First-principles data

Na₃Ba₂CaSb₂Bi (space group Amm2); DFT (LDA) (remark: doubtful: it includes the strain energy of another functional's geometry); formation energy: -0.9 eV per atom
ScTaO₄ (scandium tantalate) (space group Pmn2₁), (100) surface plane, 3.9 Å film; DFT (r2SCAN); electron affinity: 2.6 eV
SrSnO₃ (strontium stannate) (space group Imma), point defect Ti(Sr), 1 in 8; PET-OMAD-S (machine-learned potential); substitution energy: 2.7 eV
BaYP₂O₈ (space group P3̄m1), point defect Cl(O) (1-fold site), 1 in 24; DFT (LDA) (remark: doubtful: it includes the strain energy of another functional's geometry); substitution energy: -0.7 eV